Compound  System  Theory  Remark  Bulk-to-segregation-site energy difference for the solute, substitutional in bulk CuAl2 as reference (negative = exothermic segregation) [eV]
P substituting for Al at the (211) twin boundary in θ-CuAl2  solute on the Al site 1.7 Å away from the interface plane, boundary area of 0.74 nm² per solute atom  r2SCAN  not checked against measurements  0.04